Relaxed structures from a DFT study of these cases:
- N on O's site with added H near the interface of amorphous Al2O3 on amorphous In3GaZn2O8
- N on O's site near the interface of amorphous Al2O3 on amorphous In3GaZn2O8

They can include metastable forms and reference structures, such as a clean host or a free molecule. Learned potentials proposed many of the starting structures, and made any amorphous part.

A periodic cell (Al52Ga10HIn30NO157Zn20), relaxed in r2SCAN:
271
Lattice="11 0 0 0 11 0 0 0 26.1985" pbc="T T T"
O 7.526 9.459 0.246
O 0.327 10.045 0.211
In 8.223 3.517 0.395
O 5.525 7.143 0.641
In 2.529 3.715 0.658
Zn 6.95 0.232 0.826
Zn 3.59 0.301 0.779
O 9.197 5.176 1.037
Ga 5.702 5.246 1.061
In 3.449 7.44 1.127
In 9.38 9.09 1.086
O 5.933 3.176 1.164
O 1.296 7.703 1.17
O 3.821 5.201 1.42
In 0.074 5.995 1.46
Zn 0.023 2.387 1.644
O 9.151 2.229 1.7
O 3.254 9.653 1.772
O 3.261 2.008 1.916
Zn 1.311 9.68 1.974
O 1.005 3.946 2.308
O 5.852 0.102 2.427
O 9.426 7.476 2.418
O 0.835 0.746 2.565
O 8.831 10.509 2.563
Zn 8.411 5.737 2.73
In 5.292 2.09 2.808
O 6.479 5.605 2.783
O 3.914 7.226 3.2
Zn 4.091 5.189 3.417
Ga 10.294 0.051 3.539
Ga 2.303 1.487 3.463
Zn 8.839 2.744 3.514
O 0.548 6.483 3.649
O 0.221 9.41 3.641
In 4.245 9.443 3.618
O 7.127 1.99 3.933
O 9.402 4.516 4.042
Ga 10.158 7.716 4.132
In 7.251 10.69 4.148
O 4.653 3.511 4.219
O 6.131 8.915 4.201
O 3.602 0.423 4.285
In 0.591 4.411 4.366
Zn 2.296 7.104 4.358
O 10.013 1.52 4.557
In 6.361 6.893 4.599
O 1.712 2.498 4.892
O 2.613 5.251 4.856
O 8.486 7.13 5.021
O 2.94 8.729 5.226
Zn 1.15 9.425 5.415
O 8.869 10.176 5.541
In 6.362 2.914 5.631
O 6.779 5.031 5.737
O 10.8 8.055 5.892
O 6.355 0.469 5.978
In 3.167 3.679 5.984
Zn 4.352 0.494 6.075
In 8.923 5.068 6.072
In 9.209 1.073 6.442
O 0.073 4.808 6.397
O 5.135 6.998 6.354
Zn 1.258 1.471 6.633
O 4.617 2.414 6.668
O 8.18 3.005 6.719
In 8.899 8.457 6.895
O 1.079 10.599 6.878
Zn 0.476 6.566 7.078
In 3.809 8.244 7.277
Zn 5.914 5.672 7.414
O 10.661 2.018 7.498
O 2.239 2.786 7.721
O 9.322 6.469 7.659
O 4.287 10.331 7.657
N 1.827 7.701 7.943
In 6.452 10.765 8.012
O 7.262 8.818 8.144
O 8.411 0.59 8.329
Ga 1.015 9.403 8.296
O 4.028 4.773 8.399
H 3.074 4.864 8.684
O 6.037 1.756 8.814
In 4.091 2.541 8.76
In 7.838 2.791 8.818
In 0.331 3.414 8.802
O 6.762 4.893 8.921
O 10.206 9.236 8.878
Zn 8.576 5.722 9.27
O 4.615 8.126 9.428
O 9.379 3.974 9.642
Zn 2.021 6.832 9.637
O 1.603 4.734 9.71
O 1.765 10.027 9.841
In 3.87 10.09 9.912
In 9.508 0.146 10.033
O 3.419 1.197 10.207
In 6.65 8.357 10.158
O 10.876 1.701 10.332
In 5.046 5.162 10.32
O 6.007 10.441 10.257
Ga 10.21 8.138 10.438
O 8.546 7.279 10.469
Zn 1.504 0.779 10.604
Zn 6.143 1.41 10.831
O 8.074 1.634 10.822
O 4.875 3.185 10.756
O 0.54 7.05 10.943
O 3.304 6.262 11.088
O 6.133 6.519 11.372
O 9.871 9.64 11.553
In 9.39 2.939 11.729
In 1.548 5.229 11.836
Ga 3.613 2.322 11.928
O 3.707 9.634 12.064
Zn 7.994 6.347 12.173
In 4.473 7.593 12.218
O 2.15 1.217 12.404
O 10.995 3.962 12.395
O 8.065 4.473 12.537
O 6.277 8.755 12.547
O 5.153 1.377 12.72
O 3.026 3.898 12.741
Zn 5.403 10.442 12.832
O 10.04 1.45 13.305
Ga 9.929 9.017 13.293
O 8.695 7.617 13.491
Ga 0.851 1.437 13.634
In 2.392 9.481 13.645
O 0.598 8.377 13.769
O 1.035 5.612 14.049
O 3.426 7.564 13.969
Al 0.01 4.207 14.127
O 5.7 3.952 14.172
Al 7.583 4.213 14.216
Ga 5.883 2.117 14.265
Zn 3.847 4.56 14.285
O 7.687 2.417 14.487
In 7.114 8.572 14.512
O 6.288 10.519 14.641
O 1.248 10.938 14.624
O 0.963 2.879 14.759
O 9.385 9.945 14.819
O 9.473 4.52 14.943
Al 0.755 7.064 14.938
In 9.151 1.087 15.204
O 7.295 5.693 15.303
O 3.057 9.4 15.714
O 4.046 5.771 15.846
O 10.207 7.238 15.844
Al 3.64 7.653 15.814
O 5.212 1.6 15.945
Al 8.976 5.954 15.912
O 5.624 7.694 15.885
O 1.927 6.907 16.218
Al 6.117 0.085 16.288
O 2.988 3.539 16.304
Al 5.778 5.856 16.327
Al 9.759 8.951 16.286
Al 1.804 10.519 16.292
Al 1.227 2.649 16.521
O 8.063 8.488 16.585
O 10.379 2.066 16.692
Al 2.364 5.207 16.677
O 7.8 0.411 16.775
O 2.052 1.143 16.897
Al 4.508 2.896 16.978
O 0.264 9.713 16.954
O 0.624 4.322 17.054
O 5.725 4.194 17.186
Al 9.767 3.572 17.415
O 5.477 9.851 17.371
O 8.873 5.147 17.486
Al 6.529 8.282 17.455
O 8.02 2.883 17.835
O 6.612 6.421 17.923
O 3.859 7.751 17.851
Al 7.249 4.464 18.088
O 2.572 10.254 18.226
Al 7.893 1.225 18.34
Al 4.075 9.406 18.336
O 2.534 5.315 18.437
O 4.187 2.057 18.473
Al 2.522 1.14 18.726
Al 0.811 9.623 18.688
O 1.406 2.584 18.816
Al 2.698 6.975 18.936
Al 1.089 4.389 19.075
O 6.442 0.613 19.163
O 10.167 3.498 19.2
O 1.308 8.002 19.165
O 6.796 8.563 19.223
O 10.132 9.102 19.297
O 9.304 0.888 19.366
O 0.008 5.761 19.451
O 0.767 0.217 19.573
Al 10.862 1.86 19.55
Al 7.18 6.828 19.666
O 7.468 4.766 19.848
Al 10.637 7.447 19.914
Al 5.055 1.569 19.976
Al 9.403 5.05 19.968
O 8.891 6.823 20.029
O 4.502 9.383 20.137
Al 6.349 10.012 20.281
Al 9.448 10.364 20.275
O 3.325 0.904 20.41
O 3.396 6.801 20.548
O 1.804 4.328 20.904
O 5.898 6.418 20.854
O 5.889 2.861 20.971
O 7.936 10.223 21.073
O 0.405 1.915 21.29
Al 6.103 4.665 21.313
Al 4.788 7.788 21.295
O 5.541 0.391 21.39
Al 0.919 0.201 21.482
Al 3.764 10.505 21.485
O 9.8 4.644 21.645
Al 2.906 5.516 21.643
O 0.114 7.438 21.631
O 2.047 9.836 21.557
O 10.374 10.418 21.756
O 6.126 8.804 21.971
Al 1.339 3.112 22.095
O 4.326 4.593 22.206
Al 6.467 1.704 22.309
Al 1.664 8.164 22.398
Al 0.071 5.766 22.538
O 3.587 8.268 22.594
O 8.132 2.29 22.702
Al 7.514 9.581 22.66
O 7.142 4.862 22.831
O 1.849 6.31 22.814
O 2.729 2.419 23.008
Al 8.779 4.093 22.987
O 0.605 4.053 23.349
O 3.949 10.917 23.3
O 0.984 0.422 23.447
Al 10.403 9.989 23.447
Al 4.102 3.416 23.52
O 8.929 8.894 23.48
O 6.993 0.082 23.582
O 5.546 2.399 23.694
O 9.771 5.886 23.779
Al 2.62 0.865 23.891
O 0.702 8.802 23.87
O 4.941 6.41 24.107
Al 6.495 5.747 24.246
Al 4.084 7.884 24.226
Al 8.489 1.478 24.268
Al 9.186 7.373 24.432
Al 5.372 10.78 24.361
O 9.793 0.31 24.584
O 9.304 3.353 24.612
O 5.328 9.076 24.829
O 7.492 7.1 24.857
Al 0.033 3.832 24.98
O 3.956 3.377 25.305
Al 0.501 0.588 25.373
O 2.763 8.029 25.366
O 2.321 0.604 25.568
Al 5.633 2.568 25.604
O 6.544 4.587 25.586
Al 0.968 8.387 25.636
O 7.414 1.775 25.663
O 5.145 0.747 25.835
O 10.209 7.759 25.808
Al 6.49 8.196 25.846
O 0.427 2.313 25.876
O 0.97 4.933 25.996

A periodic cell (Al52Ga10HIn30NO157Zn20), relaxed in r2SCAN:
271
Lattice="11 0 0 0 11 0 0 0 26.1985" pbc="T T T"
O 7.53 9.459 0.249
O 0.335 10.048 0.221
In 8.226 3.52 0.41
O 5.525 7.144 0.636
In 2.544 3.717 0.663
Zn 6.955 0.235 0.82
Zn 3.598 0.312 0.789
O 9.218 5.173 1.044
Ga 5.713 5.253 1.07
In 3.451 7.432 1.128
In 9.382 9.083 1.095
O 5.954 3.18 1.161
O 1.297 7.7 1.176
O 3.833 5.197 1.43
In 0.094 5.984 1.479
O 9.167 2.241 1.716
Zn 0.038 2.406 1.654
O 3.262 9.649 1.759
O 3.273 2.019 1.919
Zn 1.324 9.691 1.978
O 1.024 3.961 2.325
O 5.852 0.116 2.417
O 9.433 7.476 2.434
O 0.861 0.774 2.581
O 8.839 10.517 2.556
Zn 8.433 5.731 2.741
In 5.309 2.107 2.808
O 6.507 5.614 2.776
O 3.918 7.213 3.197
Zn 4.082 5.168 3.439
Ga 10.311 0.072 3.512
Ga 2.33 1.533 3.491
Zn 8.845 2.747 3.532
O 0.222 9.421 3.638
In 4.248 9.44 3.607
O 0.549 6.478 3.666
O 7.141 1.98 3.949
O 9.422 4.513 4.065
Ga 10.164 7.718 4.147
In 7.244 10.689 4.132
O 4.667 3.509 4.218
O 6.14 8.911 4.164
O 3.59 0.405 4.28
Zn 2.296 7.105 4.345
In 0.611 4.409 4.398
O 10.013 1.506 4.57
In 6.367 6.89 4.597
O 1.758 2.551 4.925
O 2.622 5.269 4.89
O 8.494 7.118 5.036
O 2.943 8.725 5.207
Zn 1.153 9.434 5.4
O 8.829 10.146 5.55
In 6.305 2.897 5.633
O 6.771 5.012 5.721
O 10.81 8.064 5.905
O 6.342 0.479 5.98
Zn 4.311 0.488 6.077
In 8.907 5.058 6.087
In 3.133 3.837 6.207
In 9.109 1.054 6.416
O 0.078 4.785 6.444
O 5.187 7.035 6.356
Zn 1.254 1.48 6.548
O 4.53 2.382 6.648
O 8.145 2.996 6.729
In 8.882 8.438 6.893
O 1.231 10.603 6.864
Zn 0.464 6.565 7.128
In 3.799 8.234 7.227
Zn 5.778 5.528 7.358
O 10.637 1.862 7.456
O 9.348 6.47 7.668
O 4.297 10.306 7.659
O 2.153 2.771 7.79
N 1.827 7.715 7.958
In 6.432 10.759 8.006
O 4.101 4.737 8.212
O 7.26 8.819 8.166
O 8.365 0.595 8.341
Ga 1.016 9.433 8.268
O 5.994 1.739 8.839
In 4.069 2.57 8.757
In 7.778 2.808 8.829
In 0.229 3.245 8.782
O 6.815 4.874 8.906
O 10.212 9.248 8.868
H 2.282 4.645 9.293
Zn 8.581 5.713 9.262
O 4.542 8.106 9.443
O 9.387 3.944 9.634
Zn 2.235 7.232 9.759
O 1.513 4.485 9.866
O 1.772 9.97 9.862
In 3.884 10.115 9.902
In 9.459 0.127 10.03
In 6.635 8.333 10.14
O 3.412 1.196 10.2
In 5.006 5.207 10.152
O 10.861 1.644 10.335
O 6.007 10.414 10.28
Ga 10.226 8.135 10.42
O 8.568 7.266 10.47
Zn 1.508 0.741 10.613
O 4.807 3.255 10.74
Zn 6.116 1.411 10.837
O 8.051 1.641 10.834
O 0.601 7.074 10.904
O 3.282 6.258 11.079
O 6.114 6.505 11.303
O 9.876 9.627 11.549
In 9.378 2.938 11.738
Ga 3.589 2.373 11.918
In 1.533 5.314 11.905
O 3.709 9.6 12.061
Zn 7.975 6.343 12.159
In 4.502 7.555 12.245
O 2.146 1.247 12.393
O 10.974 4.003 12.383
O 8.055 4.476 12.544
O 6.277 8.725 12.564
O 5.139 1.386 12.694
O 2.991 3.931 12.768
Zn 5.402 10.432 12.809
O 10.043 1.464 13.307
Ga 9.921 9.004 13.29
O 8.69 7.604 13.492
Ga 0.856 1.437 13.636
In 2.394 9.462 13.64
O 0.592 8.367 13.771
O 3.414 7.53 13.967
Al 10.991 4.2 14.125
O 1 5.621 14.067
Ga 5.876 2.105 14.25
O 5.693 3.942 14.179
Al 7.569 4.208 14.218
Zn 3.846 4.553 14.304
O 7.679 2.409 14.473
In 7.117 8.576 14.522
O 6.281 10.527 14.626
O 1.258 10.932 14.611
O 0.957 2.882 14.758
O 9.382 9.944 14.813
O 9.46 4.508 14.952
Al 0.739 7.071 14.962
In 9.146 1.091 15.202
O 7.287 5.689 15.306
O 3.052 9.387 15.702
Al 3.637 7.644 15.82
O 5.206 1.598 15.937
O 4.043 5.769 15.863
Al 8.968 5.947 15.915
O 10.191 7.241 15.858
O 5.619 7.693 15.884
O 1.923 6.904 16.227
Al 6.112 0.085 16.28
O 2.986 3.537 16.305
Al 5.776 5.854 16.337
Al 9.749 8.959 16.29
Al 1.807 10.516 16.286
Al 1.224 2.649 16.522
O 8.052 8.503 16.586
O 10.377 2.065 16.691
Al 2.359 5.202 16.686
O 7.795 0.411 16.768
O 2.05 1.141 16.89
O 0.263 9.713 16.948
Al 4.508 2.892 16.976
O 0.623 4.323 17.053
O 5.725 4.191 17.192
Al 9.766 3.571 17.416
O 5.471 9.853 17.365
O 8.87 5.145 17.49
Al 6.521 8.284 17.457
O 8.021 2.88 17.835
O 6.61 6.423 17.924
O 3.858 7.752 17.853
Al 7.249 4.459 18.093
O 2.572 10.252 18.217
Al 7.892 1.221 18.338
Al 4.075 9.407 18.341
O 2.533 5.314 18.444
O 4.188 2.051 18.47
Al 2.522 1.138 18.723
Al 0.81 9.624 18.685
O 1.406 2.584 18.81
Al 2.698 6.975 18.94
Al 1.087 4.388 19.082
O 6.442 0.61 19.161
O 10.169 3.498 19.201
O 1.308 8.003 19.163
O 6.793 8.565 19.222
O 10.132 9.104 19.294
O 9.306 0.886 19.363
Al 10.863 1.86 19.55
O 0.008 5.763 19.451
O 0.771 0.218 19.569
Al 7.179 6.83 19.668
O 7.47 4.766 19.85
Al 10.637 7.448 19.915
Al 5.056 1.568 19.977
Al 9.402 5.052 19.97
O 8.89 6.825 20.029
O 4.501 9.383 20.138
Al 6.349 10.012 20.285
Al 9.45 10.365 20.276
O 3.325 0.903 20.408
O 3.396 6.802 20.551
O 1.803 4.328 20.906
O 5.898 6.417 20.854
O 5.894 2.858 20.972
O 7.937 10.225 21.073
O 0.409 1.916 21.288
Al 6.104 4.663 21.317
Al 4.789 7.787 21.3
O 5.541 0.39 21.389
Al 0.923 0.202 21.483
Al 3.764 10.506 21.487
O 9.803 4.647 21.645
Al 2.907 5.516 21.645
O 0.116 7.441 21.632
O 2.049 9.835 21.555
O 10.377 10.42 21.756
O 6.129 8.805 21.967
Al 1.339 3.112 22.1
O 4.328 4.591 22.204
Al 6.476 1.699 22.315
Al 1.665 8.166 22.401
Al 0.072 5.769 22.541
O 3.588 8.271 22.597
O 8.139 2.295 22.705
Al 7.514 9.585 22.662
O 7.145 4.866 22.831
O 1.85 6.311 22.815
O 2.732 2.423 23.011
Al 8.783 4.102 22.992
O 3.949 10.92 23.3
O 0.989 0.424 23.447
O 0.604 4.054 23.353
Al 10.406 9.995 23.449
Al 4.108 3.418 23.521
O 8.931 8.899 23.48
O 6.988 0.084 23.576
O 5.553 2.404 23.693
O 9.77 5.891 23.779
Al 2.623 0.869 23.895
O 0.704 8.805 23.874
O 4.944 6.412 24.098
Al 6.499 5.752 24.248
Al 4.085 7.884 24.229
Al 8.512 1.502 24.276
Al 9.187 7.379 24.433
Al 5.373 10.783 24.362
O 9.8 0.316 24.587
O 9.31 3.355 24.616
O 5.328 9.079 24.83
O 7.493 7.107 24.855
Al 0.041 3.832 24.987
O 3.967 3.382 25.305
Al 0.507 0.589 25.382
O 2.763 8.022 25.368
O 2.327 0.608 25.572
Al 5.644 2.573 25.602
O 6.554 4.595 25.587
Al 0.969 8.387 25.642
O 7.425 1.778 25.665
O 5.15 0.753 25.833
O 10.209 7.766 25.808
Al 6.492 8.201 25.848
O 0.428 2.313 25.883
O 0.983 4.929 26.002

A periodic cell (Al52Ga10HIn30NO157Zn20, charge +1, net moment 1 μB), relaxed in r2SCAN:
271
Lattice="11 0 0 0 11 0 0 0 26.1985" pbc="T T T"
O 0.323 10.039 0.23
O 7.515 9.447 0.262
In 8.238 3.501 0.4
In 2.538 3.717 0.655
O 5.532 7.132 0.656
Zn 6.919 0.215 0.824
Zn 3.584 0.307 0.78
Ga 5.712 5.238 1.075
O 9.208 5.157 1.068
In 3.453 7.421 1.124
In 9.367 9.072 1.1
O 5.945 3.174 1.174
O 1.295 7.691 1.193
O 3.829 5.19 1.434
In 0.081 5.98 1.476
Zn 0.039 2.426 1.644
O 9.172 2.235 1.733
O 3.249 9.648 1.759
O 3.266 2.017 1.92
Zn 1.312 9.674 1.974
O 1.017 3.971 2.339
O 5.831 0.099 2.442
O 9.404 7.473 2.455
O 0.85 0.77 2.572
O 8.817 10.508 2.569
Zn 8.417 5.723 2.745
In 5.294 2.102 2.815
O 6.492 5.597 2.803
O 3.917 7.213 3.198
Zn 4.07 5.17 3.432
Ga 10.3 0.089 3.479
Ga 2.317 1.525 3.477
Zn 8.84 2.746 3.54
O 0.187 9.417 3.639
In 4.259 9.455 3.583
O 0.518 6.477 3.689
O 7.129 1.981 3.947
O 9.413 4.51 4.098
In 7.243 10.679 4.143
O 4.641 3.509 4.238
Ga 10.138 7.717 4.165
O 6.126 8.91 4.206
O 3.576 0.408 4.286
Zn 2.277 7.103 4.306
In 0.592 4.412 4.414
O 9.995 1.486 4.586
In 6.351 6.883 4.601
O 1.735 2.545 4.908
O 2.593 5.276 4.898
O 8.484 7.119 5.073
O 2.922 8.72 5.184
Zn 1.132 9.447 5.36
In 6.323 2.892 5.638
O 8.804 10.114 5.597
O 6.751 5.006 5.75
O 10.82 8.059 5.941
O 6.351 0.476 5.989
Zn 4.32 0.503 6.069
In 3.161 3.791 6.127
In 8.877 5.051 6.106
In 9.108 1.034 6.433
O 5.178 7.039 6.367
Zn 1.249 1.477 6.53
O 0.047 4.731 6.519
O 4.561 2.386 6.666
O 8.166 2.984 6.74
O 1.315 10.597 6.825
In 8.842 8.433 6.925
In 3.781 8.286 7.146
Zn 0.377 6.545 7.17
Zn 5.746 5.529 7.38
O 10.66 1.729 7.536
O 2.159 2.789 7.736
O 9.331 6.476 7.684
O 4.295 10.324 7.652
N 1.756 7.744 7.914
In 6.415 10.745 8.016
Ga 0.983 9.499 8.243
O 8.336 0.575 8.345
O 4.104 4.754 8.274
O 7.221 8.782 8.255
In 0.227 3.297 8.688
In 4.059 2.602 8.759
In 7.763 2.798 8.835
O 10.192 9.274 8.833
O 5.975 1.724 8.858
O 6.828 4.86 8.912
H 2.309 4.655 9.276
Zn 8.578 5.706 9.283
O 4.163 8.097 9.349
O 9.396 3.941 9.598
Zn 2.413 7.332 9.772
O 1.717 10.014 9.846
O 1.553 4.444 9.852
In 3.837 10.158 9.895
In 9.493 0.164 10.004
O 3.382 1.229 10.193
In 5.061 5.179 10.189
O 10.851 1.697 10.347
In 6.817 8.422 10.3
O 5.955 10.379 10.262
Ga 10.315 8.167 10.384
O 8.686 7.251 10.502
Zn 1.484 0.795 10.619
O 0.749 7.109 10.732
O 8.05 1.636 10.829
O 4.839 3.234 10.768
Zn 6.114 1.429 10.851
O 3.35 6.236 11.127
O 6.153 6.591 11.227
O 9.9 9.631 11.52
In 9.399 2.935 11.715
Ga 3.593 2.355 11.929
In 1.583 5.285 11.87
O 3.724 9.582 12.045
Zn 8.055 6.325 12.174
O 10.961 4.06 12.345
In 4.548 7.554 12.29
O 2.16 1.202 12.412
O 8.024 4.465 12.497
O 6.327 8.762 12.549
O 5.143 1.375 12.698
O 2.991 3.9 12.775
Zn 5.381 10.434 12.847
O 10.049 1.471 13.295
Ga 9.936 9.029 13.279
O 8.702 7.629 13.47
Ga 0.858 1.428 13.643
In 2.404 9.483 13.64
O 0.608 8.361 13.713
O 1.032 5.633 14.026
O 3.435 7.556 13.975
Al 0.004 4.222 14.091
O 5.689 3.952 14.156
Al 7.571 4.218 14.194
Ga 5.879 2.119 14.25
Zn 3.826 4.517 14.338
O 7.683 2.42 14.458
In 7.15 8.589 14.543
O 6.274 10.516 14.634
O 1.239 10.923 14.621
O 0.959 2.898 14.731
O 9.383 9.947 14.805
O 9.46 4.54 14.88
Al 0.752 7.078 14.93
In 9.143 1.103 15.197
O 7.291 5.706 15.276
O 3.058 9.402 15.697
O 10.198 7.249 15.821
Al 3.645 7.656 15.831
O 5.205 1.604 15.928
O 4.049 5.784 15.864
Al 8.978 5.947 15.887
O 5.633 7.705 15.88
O 1.922 6.912 16.207
Al 6.107 0.09 16.286
O 2.997 3.552 16.276
Al 5.786 5.864 16.327
Al 9.762 8.96 16.29
Al 1.813 10.523 16.297
Al 1.22 2.66 16.499
O 8.066 8.511 16.592
O 10.378 2.08 16.667
Al 2.358 5.215 16.685
O 7.793 0.42 16.761
O 2.05 1.158 16.881
O 0.268 9.715 16.949
Al 4.514 2.902 16.971
O 0.63 4.327 17.042
O 5.738 4.195 17.171
Al 9.768 3.567 17.431
O 5.473 9.856 17.369
O 8.873 5.136 17.452
Al 6.53 8.289 17.463
O 8.025 2.878 17.842
O 3.855 7.76 17.848
O 6.62 6.426 17.917
Al 7.256 4.462 18.085
O 2.573 10.262 18.205
Al 7.894 1.219 18.34
Al 4.076 9.414 18.346
O 2.535 5.318 18.44
O 4.191 2.064 18.462
Al 2.524 1.149 18.719
Al 0.812 9.625 18.689
O 1.405 2.587 18.815
Al 2.704 6.977 18.945
Al 1.096 4.389 19.091
O 6.442 0.61 19.161
O 10.17 3.498 19.207
O 1.314 8.005 19.165
O 6.795 8.564 19.227
O 10.135 9.101 19.292
O 9.31 0.882 19.359
O 0.009 5.76 19.453
O 0.775 0.217 19.573
Al 10.867 1.858 19.56
Al 7.185 6.827 19.669
O 7.476 4.772 19.842
Al 10.642 7.447 19.918
Al 5.059 1.572 19.971
Al 9.406 5.051 19.986
O 8.896 6.824 20.033
O 4.502 9.384 20.141
Al 6.35 10.011 20.29
Al 9.45 10.36 20.276
O 3.335 0.903 20.397
O 3.402 6.798 20.552
O 1.809 4.325 20.907
O 5.903 6.418 20.858
O 5.894 2.865 20.967
O 7.938 10.224 21.078
O 0.41 1.911 21.295
Al 6.102 4.667 21.32
Al 4.791 7.787 21.303
O 5.545 0.395 21.393
Al 0.919 0.196 21.488
Al 3.768 10.513 21.486
O 0.121 7.437 21.635
O 2.054 9.838 21.564
O 9.802 4.641 21.658
Al 2.91 5.515 21.651
O 10.377 10.409 21.757
O 6.126 8.809 21.974
Al 1.344 3.108 22.101
O 4.33 4.591 22.213
Al 6.467 1.71 22.307
Al 1.667 8.161 22.406
Al 0.076 5.765 22.551
O 3.588 8.259 22.602
O 8.133 2.28 22.71
Al 7.52 9.576 22.665
O 7.145 4.856 22.835
O 1.854 6.307 22.822
O 2.733 2.411 23.011
Al 8.778 4.077 22.995
O 3.951 10.915 23.303
O 0.613 4.049 23.355
O 0.98 0.416 23.453
Al 4.106 3.41 23.524
O 8.932 8.887 23.486
Al 10.407 9.984 23.451
O 7.001 0.074 23.596
O 5.552 2.396 23.698
O 9.787 5.886 23.796
Al 2.617 0.858 23.895
O 0.702 8.795 23.883
O 4.947 6.404 24.124
Al 4.081 7.874 24.234
Al 8.473 1.446 24.27
Al 6.501 5.738 24.255
Al 9.19 7.37 24.441
Al 5.372 10.774 24.365
O 9.792 0.299 24.592
O 9.304 3.353 24.622
O 5.322 9.07 24.839
O 7.496 7.093 24.865
Al 0.034 3.83 24.981
O 3.965 3.374 25.309
Al 0.495 0.583 25.382
O 2.757 8.011 25.376
O 2.315 0.599 25.572
Al 5.643 2.571 25.608
O 6.554 4.577 25.595
Al 0.963 8.378 25.648
O 7.418 1.764 25.678
O 5.147 0.744 25.842
O 10.206 7.751 25.827
Al 6.487 8.184 25.849
O 0.424 2.311 25.884
O 0.973 4.924 26.008
